Computed values

When the point defect V$_\text{Ag}$ (q = 0) in AgCd$_2$AlSe$_4$ (silver cadmium aluminum selenide) (I-42m, No. 121) is calculated with r2SCAN+rVV10, the change of the net moment by a vacancy is 0.00 μB.

When intermetallic Ru$_2$TaIn (P4/mmm, No. 123) is calculated with r2SCAN, the formation energy is -0.4 eV per atom.

We ran r2SCAN+rVV10 on the point defect V$_\text{S}$ (q = 0) in ScInS$_3$ (scandium indium sulfide) (C2/m, No. 12) and found that its change of the net moment by a vacancy is 0.00 μB.

When the (0001) surface of Bi2Te2S (R-3m) is calculated with r2SCAN+rVV10, the surface energy is 0.1 J/m².

We ran r2SCAN on BaSrAlTaO6 (F-43m) and found that its shear modulus is 113 GPa and its Young's modulus is 281 GPa.

When Ba$_2$CdP$_2$ (barium cadmium phosphide) (Cmc2$_1$, No. 36) is calculated with r2SCAN, the density is 4.84 g/cm³, the energy above competing phases is -54 meV/atom and the cohesive energy is 3.47 eV/atom.

We ran r2SCAN on Cu8Ga7RuO16 (P1) and found that its net magnetic moment is 0.1 μB per atom.

When an intermetallic Pb$_5$Bi$_4$(110) slab (C2/m, No. 12) is calculated with r2SCAN+rVV10, the surface energy is 0.4 J/m².

When Sc2Zr3Ge4 (P21/c) is calculated with PBEsol, the net magnetic moment is 0.0 μB per atom.

We ran r2SCAN on Ca$_3$CTe (Pm-3m, No. 221) and found that its shear modulus is 41 GPa and its Young's modulus is 96 GPa.

We ran r2SCAN on the point defect F$_\text{i}$ in Zr$_4$AlC$_3$ (zirconium aluminum carbide) (P6$_3$/mmc, No. 194) and found that its binding energy of one added F atom is 4.11 eV, its volume that one added F atom takes up is 2.4 Å³ and its change of the cell's net moment with one F atom added is 0.00 μB.

When Zr8C4O3 (C2/m) is calculated with r2SCAN, the calculated band gap is 0.0 eV.

We ran r2SCAN on hexagonal antiperovskite Ba$_3$NaN and found that its formation energy is -0.4 eV per atom.

We ran a hydrogen-like model (on r2SCAN+rVV10's band mass) on the point defect Hg$_\text{i}$ in CdSb$_2$ (cadmium antimonide) (I4$_1$22, No. 98) (remark: a hydrogen-like estimate) and found that its defect's donor level, below the conduction-band bottom is 0.00 eV and its defect's deepest level, from the nearer band edge is 0.02 eV.

When OsGa3 (P42/mnm) is calculated with r2SCAN, the bulk modulus is 136 GPa.

When intermetallic Mn$_4$Fe$_3$Al (Pmmm, No. 47) is calculated with r2SCAN, the volume is 13 Å³ per atom.